Computed values

1. Mo2SSe2Te (No. 8), uniaxial [001] strain of +2.4%: PET-OMAD-S+D3(BJ) (machine-learned potential) strain energy per atom 5.353 meV per atom, uniaxial stress (tension positive) 3.842 GPa
2. Cu4CdZnSn2S8 (No. 111), -0.5% biaxial strain parallel to (001): PBEsol strain energy per atom 0.294 meV per atom, avg. in-plane stress (+ = tension) -0.414 GPa
3. SiO2 (silicon dioxide) (No. 20), +1% biaxial strain parallel to (001): BKS (force field) strain energy per atom 0.585 meV per atom, avg. in-plane stress (+ = tension) 0.671 GPa
4. HfNbCN (No. 160), +1.5% biaxial strain parallel to (0001): PET-MAD-S 1.6 (machine-learned potential) strain energy per atom 6.776 meV per atom, avg. in-plane stress (+ = tension) 6.222 GPa